Computed values

Crystal, Space group, Method, Surface energy γ [J/m²]
Al2MoO6(110), P42/mnm, DFT (PBEsol), 0.77
YThCu6Be4(10-12), P6/mmm, DFT (r2SCAN), 1.71